Computed values

Crystal, Case, Functional, Remark, Thermodynamic threshold (T = 0 K) [eV]
gas-phase ion-pair formation e⁻ + In(OH)(Me-amd)2 → In(OH)(Me-amd)⁺ + Me-amd⁻ + e⁻, "Me-amd: N,N'-dimethylacetamidinato", r²SCAN-D4//ωB97X-D3(BJ), not checked against measurements, 7.70